{"formula": "ScRu₂Ge", "sg": "Fm3̄m, No. 225", "xc": "r2SCAN", "theoretical energy gap [eV]": 0.0}
{"formula": "Zn₂Ge₂As₃P", "sg": "C2, No. 5", "xc": "HSE06", "V/N [Å³/atom]": 22}
{"formula": "FeAuO2", "sg": "R-3m", "case": "temperature: 300", "xc": "Boltzmann equation in PET-OMat, on a structure that the potential relaxed and DFT didn't", "remark": "without scattering by spins", "average phonon thermal conductivity at 300 K from Boltzmann transport with an ML potential [W/(m·K)]": 22.71, "phonon thermal conductivity in the direction of highest conductivity at 300 K from Boltzmann transport calculations with an ML potential [W/(m·K)]": 34.46, "smallest eigenvalue of κ_lat (ML potential, phonon BTE, T = 300 K) [W/(m·K)]": 16.83, "κL,max/κL,min at 300 K (MLIP, BTE)": 2.05, "direction-averaged LTC in the isotopically pure limit at 300 K (MLP-based phonon BTE) [W/(m·K)]": 22.75, "κ_lat (a axis, 300 K, MLIP-BTE) [W/(m·K)]": 16.83}
{"formula": "MgBe2O3", "sg": "Imm2", "xc": "DD-RSH-CAM", "theoretical difference between the lowest direct and fundamental band gaps (E_dir − Eg) in DD-RSH-CAM [eV]": 0.00}
{"formula": "LaCuZn₁₂", "sg": "Fm3̄c, No. 226", "xc": "r2SCAN", "V/N [Å³/atom]": 15}
{"formula": "Tl2PdAs4Se8", "sg": "P-1", "xc": "r2SCAN+rVV10", "net magnetic moment μ [Bohr magnetons per atom]": 0.0}
{"formula": "YGeSbTe₄", "sg": "Pnma, No. 62", "xc": "r2SCAN", "E_form [eV/atom]": -0.6}
{"formula": "SrNd3Ti4O12", "sg": "Pm", "xc": "r2SCAN", "remark": "4f moments left out; the magnetic order is undecided", "site magnetic moment (max.) [μ_B]": 0.52, "magnetisation μ0M [T]": 0.14, "spin polarization ratio at the Fermi energy (absolute value) [%]": 97, "min(E_non-FM) − EFM [meV per magnetic atom]": 1}